With rev-vdW-DF2, we obtain for a sheet of MnNiSe2 (R3m, rhombohedral) (1 layer) a DOS near EF (about ±0.2 eV) of 0.519 states/eV per atom, a DOS spin polarization near EF of 47.18 % and a highest spin moment of any atom of 3.171 μB.